First-principles data

HSE06 hybrid DFT gives ZnPb2Se3 in Cc, No. 9 (with the lattice vectors of Cd2ZnSe3) (remark: without LO-TO splitting) a highest Γ-point phonon frequency of 262 1/cm. DFT (PBEsol) gives MgBa2F6 in P-3m1, No. 164 (remark: without LO-TO splitting) a highest Γ-point phonon frequency of 446 1/cm. r2SCAN meta-GGA gives Hg3Te2F2 in I213, No. 199 (remark: without LO-TO splitting) a highest Γ-point phonon frequency of 184 1/cm. DFT (PBEsol) gives MgCa in Pm-3m, No. 221 (remark: without LO-TO splitting) a highest Γ-point phonon frequency of 206 1/cm. DFT (PBEsol) gives AlScYN3 in P3m1, No. 156 (remark: without LO-TO splitting) a highest Γ-point phonon frequency of 660 1/cm. PBEsol+U predicts that CoSrO6Br in P312, No. 149 (remark: without LO-TO splitting) has a highest Γ-point phonon frequency of 687 1/cm. PET-OMat-S (machine-learned potential) predicts that CuTiHf in I4mm, No. 107 (-1.5% [100] uniaxial strain) (remark: without LO-TO splitting) has a highest Γ-point phonon frequency of 241 1/cm. r²SCAN+D3(BJ) predicts that InYS3 in Cmc21, No. 36 (remark: without LO-TO splitting) has a highest Γ-point phonon frequency of 363 1/cm. r2SCAN meta-GGA predicts that Cu2HgCd2S5 in R3m, No. 160 (remark: without LO-TO splitting) has a highest Γ-point phonon frequency of 310 1/cm. PET-OMAD-S (machine-learned potential) predicts that Sc3GeSe2 in Immm (remark: without LO-TO splitting) has a highest Γ-point phonon frequency of 265 1/cm. DFT (PBEsol) gives IrV2C in R3m, No. 160 (-0.5% [11-20] uniaxial strain) (remark: without LO-TO splitting) a highest Γ-point phonon frequency of 760 1/cm. DFT (PBEsol) gives CsNaAg2Se2 in P-3m1 (remark: without LO-TO splitting) a highest Γ-point phonon frequency of 173 1/cm. r2SCAN meta-GGA predicts that Yb6NbO12 in R-3 (on the lattice of Y6NbO12) (remark: without LO-TO splitting) has a highest Γ-point phonon frequency of 709 1/cm. rigid-ion Morse (force field) predicts that Zr3Zn2O8 in C2/m, No. 12 (remark: without LO-TO splitting) has a highest Γ-point phonon frequency of 801 1/cm. r2SCAN meta-GGA predicts that Ba2Zn2BiSbF2 in P4mm (remark: without LO-TO splitting) has a highest Γ-point phonon frequency of 235 1/cm. DFT (PBEsol) gives ordered Ga0.75Al0.25P0.5As0.5 in R3m, No. 160 (+1% equibiaxial strain in (11-20)) (remark: without LO-TO splitting) a highest Γ-point phonon frequency of 423 1/cm. rVV10 gives PtTeBr2 in P21/m (on the lattice of PtTeCl2) (remark: without LO-TO splitting) a highest Γ-point phonon frequency of 210 1/cm. PET-OMat-S (machine-learned potential) gives BiSr4Te2Br in I4/mmm, No. 139 (remark: without LO-TO splitting) a highest Γ-point phonon frequency of 121 1/cm. r2SCAN meta-GGA gives VAu4 in I4/mmm (remark: without LO-TO splitting) a highest Γ-point phonon frequency of 248 1/cm. PET-OMat-S (machine-learned potential) gives Ba2PdGe in R3m (remark: without LO-TO splitting) a highest Γ-point phonon frequency of 157 1/cm. r2SCAN meta-GGA predicts that ordered WAl0.5Ga0.5S4 in Cm, No. 8 (under +6.75% shear between [010] and [100]) (remark: without LO-TO splitting) has a highest Γ-point phonon frequency of 461 1/cm. SG4 predicts that ordered CaAuAs0.5P0.5 in P3m1, No. 156 (under +5.4% shear between [0001] and [11-20]) (remark: without LO-TO splitting) has a highest Γ-point phonon frequency of 231 1/cm. DFT (PBEsol) gives InAuTi in P63/mmc, No. 194 (remark: without LO-TO splitting) a highest Γ-point phonon frequency of 197 1/cm. PET-OMAD-S (machine-learned potential) predicts that AgIrS2 in P-3m1 (remark: without LO-TO splitting) has a highest Γ-point phonon frequency of 316 1/cm.